At the r²SCAN on r²SCAN+rVV10 geometries level, an N atom (in C8H24N4Ta; bonded to 2 C and Ta, and to Ru of the surface; N-C 1.46 Å, N-Ta 2.32 Å, N-surface Ru 2.15 Å) of reacted Ta(NMe2)5 (split into C8H24N4Ta (on Ru) and C2H6N (on Ru)) on bare Ru(0001) (coverage 0.99 per nm²) (remark: other products may be lower) shows a Bader charge of N (ground state) of -1.17 e, a Bader charge of N (with the core hole, counting its charge) of -1.17 e and an adsorbate's gain of Bader electrons with the core hole (which overstates the charge transfer) of 0.73.
According to r2SCAN, wurtzite Al$_{0.75}$Sc$_{0.25}$N:Ge with 6.25% cation-site substitution and 2.08% of cation sites vacant for charge compensation (stress-free, Al$_{32}$Sc$_{12}$Ge$_{3}$N$_{48}$ SQS supercell, one configuration) (remark: the same calculation in r2SCAN+rVV10 missed its lab check) has an electromechanical coupling kt² of 14.0 %.
According to HSE06 on r²SCAN+rVV10 geometries, HfO$_{2}$, polar orthorhombic phase (Pca21) (coherent (nucleation-free) switching through Pbcm, oxygen shifting across the cation planes, (011) film, -3% biaxial strain) (remark: not checked against measurements) has a switching barrier of 176.0 meV per formula unit.
According to transition-state theory on ωB97M-V//PBE0-D3(BJ), the gas-phase reaction Sc(OtBu)3 + NH3 → Sc(NH2)(OtBu)2 + tBuOH (remark: not checked against measurements; the saddle lies below the separated products; the reactants first form a complex; the barrier from the reactants' complex may be much higher) has a log10 of the rate per molecule in s⁻¹ under 100 Pa of the co-reactant (200 °C) of -0.2, a log10 of the rate per molecule in s⁻¹ under 100 Pa of the co-reactant (300 °C) of 1.3 and a log10 of the rate per molecule in s⁻¹ under 100 Pa of the co-reactant (400 °C) of 2.3.
According to r²SCAN+rVV10, polar orthorhombic (Pca21) ZrO2 with Y on 12.5% of the cation sites and compensating vacancies on 3.12% of the O sites, with the dopants clustered on neighbouring sites (stress-free, Zr28Y4O62 cell, single domain, axis 1 the long one and 3 along the polarization as counted from fluorite) (remark: the polar phase is strongly distorted) has a clamped-ion piezoelectric constant e33 of 0.50 C/m², an internal-strain part of the piezoelectric constant e33 of -0.68 C/m² and a clamped-ion elastic constant C33 of 424 GPa.
At the r²SCAN+rVV10 level, a top Zn atom (originally bonded to 4 Cl) carrying 2 CH3CN on δ-ZnCl2(100) (1.82 nm² cell) (remark: a state may be metastable) shows a Bader charge of the Zn atom of 1.31 e, a total Bader charge of the ligands of 0.17 e, an outward displacement of the Zn atom of 1.19 Å, a length of the Zn atom's shortest bond to the surface of 2.27 Å and a number of the Zn atom's remaining bonds to the surface of 2.
According to ωB97M-V/SMD//B3LYP-D4, the aqueous reaction H2O2 + H16Si10 (SMILES [SiH2]1[SiH]2[SiH2][SiH]3[SiH2][SiH]1[SiH2][SiH]([SiH2]2)[SiH2]3) → H2O + H16OSi10 (SMILES O[SiH]1[SiH]2[SiH2][SiH]3[SiH2][SiH]([SiH2]2)[SiH2][SiH]1[SiH2]3) (pure water as a continuum only, non-dissociated solutes at 1 mol/L) (remark: checked against only a few measurements) has a Gibbs energy of reaction at 25 °C of -401.6 kJ/mol and an electronic energy of reaction of -419.6 kJ/mol.
At the DD-PBE0 on HSE06 geometries level, a H–Pd defect pair (H$_{\mathrm{i}}$–Pd$_{\mathrm{Si}}$) in Si (charge 0, spin 1/2, about C1 symmetry, nucleus: Si with 4 Si at 2.35 to 2.37 Å, 5.89 Å from the atom with the most spin) (remark: the isotropic part lacks core polarization) shows an isotropic ²⁹Si hyperfine coupling a of -17.6 MHz and an axial ²⁹Si hyperfine coupling b (A∥ = a + 2b) of -3.45 MHz.
According to rev-vdW-DF2, Ti(NH$_{2}$)Br$_{2}$ adsorbed on TiN(100) exposing both N and Ti atoms has a N-H bond length within the adsorbate of 1.02 Å.
According to binary-encounter-Bethe (BEB) theory on Hartree-Fock orbitals with an ωB97M-V threshold, gaseous BaMe (name: methylbarium) (remark: not checked against measurements; too low, as an outer core shell is left out) has an electron-impact ionization rate coefficient (Maxwellian electrons, kT = 2 eV) of 9e-15 m³/s, an electron-impact ionization rate coefficient (Maxwellian electrons, kT = 3 eV) of 2.5e-14 m³/s, an electron-impact ionization rate coefficient (Maxwellian electrons, kT = 5 eV) of 6.6e-14 m³/s and an electron-impact ionization rate coefficient (Maxwellian electrons, kT = 10 eV) of 1.6e-13 m³/s.
According to r²SCAN+rVV10, SiMe3(OEt) adsorbed on Si0.5Ge0.5(100)-(2×1), with one H on each dimer atom (molecular adsorption, coverage 0.82 nm⁻²) (remark: one random arrangement of the alloy) has a deformation energy of the surface of 0.00 eV, a deformation energy of the adsorbate of 0.01 eV, an interaction energy of the deformed adsorbate and surface of -0.42 eV and a nonlocal dispersion term of the adsorption energy of -0.35 eV.
According to r²SCAN+rVV10, rutile TiO$_{2}$ with 2 Sc_Ti and 1 V_O per 8-f.u. cell (lowest-energy configuration found, zero stress, space group Imm2) (remark: not checked against measurements) has a mean bond length of Ti of 1.913 Å, a shortest bond of Ti of 1.762 Å, an effective coordination number of Ti of 5.2, a largest displacement of Ti from its ideal site of 0.41 Å, a mean bond length of Sc of 2.101 Å and a shortest bond of Sc of 2.078 Å.
At the transition-state theory with Eckart tunneling on PW6B95-D3(BJ)//ωB97X-D3(BJ) level, the gas-phase reaction SiCl(CH3)3 + Si(OCH3)(OSiH3)3 → Si(CH3)3(OSi(OSiH3)3) + CH3Cl (second reactant: a molecular model of a methoxy group; surface modeled: silica) (remark: not checked against measurements; one step's saddle wasn't found in DFT) shows a log10 of the rate constant in cm³ molecule⁻¹ s⁻¹ (100 °C, high-pressure limit) of -47.3, a log10 of the rate constant in cm³ molecule⁻¹ s⁻¹ (200 °C, high-pressure limit) of -40.7, a log10 of the rate constant in cm³ molecule⁻¹ s⁻¹ (300 °C, high-pressure limit) of -36.4 and a log10 of the rate constant in cm³ molecule⁻¹ s⁻¹ (400 °C, high-pressure limit) of -33.3.
At the RPBE-D3//r²SCAN+rVV10 level, AlCl3 on Ge(100)-(2×1) bearing a SH–H pair on every dimer in the same-side (non-alternating) arrangement along the row (molecular adsorption, coverage 0.78 nm⁻²) (remark: not checked against measurements) shows an adsorption energy (against half a free Al2Cl6 molecule) of -0.69 eV.
At the HISS level, a +2 charged peroxide defect (self-trapped holes) in amorphous indium gallium zinc oxide (In:Ga:Zn = 10:1:1) (on atoms within a few Å of an O site at the VBM, initial bond lengths O–Ga 1.89 Å and O–In 2.10, 2.25, 2.38 Å) (remark: a learned potential made the glass; not checked against measurements, and a related check on crystals missed; a single hole may be bound too weakly; one site in one model; includes a lasting rearrangement of the glass) shows an effective correlation energy U of -0.87 eV.
At the RPBE//rev-vdW-DF2 level, *MoBr$_{4}$ + *SiI$_{3}$ → *MoBr$_{3}$ + *SiBrI$_{3}$ on Si-terminated tetragonal-phase MoSi$_{2}$(112) (remark: close to its periodic image, so may depend on the cell's size; the path may rise further; only an estimate, as no saddle converged) shows an activation barrier from the separately adsorbed reactants of 1.81 eV.